Compound & Symmetry & Method & Actinium 6d occupation number per atom & Centre of gravity of the occupied Ac 6d states with respect to the top of the valence band [eV] & Actinium 5f occupation number per atom & Centre of gravity of the occupied Ac 5f states with respect to the top of the valence band [eV] & Neptunium 6d occupation number per atom & Centre of gravity of the occupied Np 6d states with respect to the top of the valence band [eV] \\
\hline
Ac1 Li1 Np1 O5 & C2/c & r2SCAN+U & 1.0 & -2.47 & 0.4 & -1.86 & 1.6 & -3.23 \\